Computed values

At the r²SCAN level, Fe3Co2PtNi6 [P3m1] shows a density of states within about 0.4 eV of the Fermi energy of 0.972 states/eV per atom, a degree of spin polarisation around E_F of -71.21 % and a largest atomic spin magnetic moment of 3.005 Bohr magnetons. According to HSE, Cs2LiIrBr6 [P-3m1, No. 164] has a calculated largest gap near E_F of 3.208 eV and a calculated ε(lowest unoccupied) − ε(highest occupied) of 3.208 eV. At the GGA-PBEsol level, Rb8Pt2AsP3 [Cm] shows a cell volume per atom of 37 Å3/atom. At the optB88-vdW level, a v_Sc× center (site 1 of 2) in YSc7N8 [Fm-3m, No. 225] (32-atom cell, chemical potentials of the pure elements) (remark: doubtful: it includes the strain energy of another functional's geometry) shows a formation enthalpy of 9.2 eV. At the r²SCAN level, a neutral Ge vacancy (4-fold site) in La2NbIr4Ge3 [P-4m2] (30-atom cell, from the pure elements) shows a formation enthalpy of 3.3 eV. According to GGA-PBEsol, the Li2CaBr4(010) surface [C2/m, No. 12] (slab thickness = 8.5 Å) has a VBM depth below vacuum of 6.7 eV. At the HSE level, a v_Sr× center in Sr2CoCuP2 [P-6m2, No. 187] (24-atom supercell) (remark: doubtful) shows a net spin magnetization integrated over the cell of 7 Bohr magnetons. At the PBEsol+D3 level, CsK2Au3C6 [C2/m, No. 12] (remark: doubtful: it includes the strain energy of another functional's geometry) shows a formation energy from the elements of 0.4 eV per atom. According to r²SCAN, the MgBiS2Br(100) surface [C2/m, No. 12] (slab thickness = 6.3 Å) has a specific surface energy of 0.4 J/m2. According to PET-OMat-S (machine-learned potential), the Hf2Mo3Si4(010) surface [P21/c, No. 14] (slab thickness = 10.0 Å) has a specific surface energy of 2.2 J/m2. At the r²SCAN level, Nb6Co5Rh [C2/m] shows an average nearest-neighbor distance around Rh (CN = 12) of 2.737 angstrom and an average nearest-neighbor distance around Co (CN = 12) of 2.713 angstrom. At the HSE level, the (010) surface of MnFeB2 [Amm2] (5.8 Å film) (remark: doubtful: it includes the strain energy of another functional's geometry) shows a specific surface energy of 3.0 J/m2.